First-principles data

r²SCAN gives an O atom (bonded to 3 Ga; to 1 In and 3 Ga without the defect; 2.54 Å from the defect) at an O vacancy (charge +2; the missing O was bonded to 2 Ga and 1 Zn; nearest metals Ga at 1.8 Å, Zn at 2.0 Å, Ga at 2.1 Å, Ga at 3.3 Å and Ga at 3.7 Å) in amorphous InGaZnO4 of low density (5.53 g/cm³) (remark: not checked against measurements; a learned potential made the glass; without the cell's charged background, about 0.2 eV higher per unit of positive charge; with the core hole its sign may differ) an initial-state ΔBE(O 1s) vs. the O mean in the defect-free film of 0.24 eV and a ΔEB(O 1s, initial state) with respect to the same site in the defect-free cell of 0.10 eV.